DFT results

amorphous HfO2 with 6.7 OH/nm², reaction O-H* + Hf(NEtMe)4 → O-Hf(NEtMe)3* + HNEtMe (Hf(NEtMe)4 = tetrakis(ethylmethylamido)hafnium) at a full inhibitor layer of acetylacetone (enol) (bound by Hacac + OH* → C5H7O2* + H2O; 3.3 per nm²), 1.19 nm² cell, gas at 10 Pa
functional: transition-state theory on r2SCAN+rVV10
remark: not checked against measurements; a surface atom is drawn up, over an unknown barrier; an unconfirmed saddle; crowded by its periodic images; one patch of a glass that a learned potential made; with estimated vibrations
Ea(from adsorbed state, 250 °C) in the Arrhenius rate law: 1.90 eV
lg(A/s⁻¹) for the forward reaction of the adsorbed reactant, T = 250 °C: 9.4
log10 of the first-order rate constant for reaction of the adsorbed species, in s⁻¹, at 250 °C: -8.9

gaseous ReI
functional: PBE0-D3(BJ)
remark: a ground state's spin is unsure
energy of the quintet relative to the septet: 34.2 kJ/mol